Simulation summary

crystal, case, theory, remark, surface stress along the cell's 5.21 Å edge (positive if tensile) [N/m], surface stress perpendicular to the cell's 5.21 Å edge (positive if tensile) [N/m], magnitude of the shear surface stress along the cell's 5.21 Å edge [N/m]
vacuum-separated HfO2 (201) slab containing 8 cation planes and constructed from the antipolar orthorhombic structure (space group Pbca), "indexed on a 10.0 × 5.2 × 5.0 Å cell, with 3 H2O taken up on each face per 74 Å² cell", r2SCAN+rVV10, not checked against measurements, -1.04, 1.34, 0.05